Formula & Symmetry & System & Functional & Density of states within about 0.2 eV of the Fermi level [states/eV per atom] & Mean Fermi velocity [10⁵ m/s] \\
\hline
BaLiZnAl & No. 160 & on the lattice of BaCuZnAl & r2SCAN & 0.529 & 4.187 \\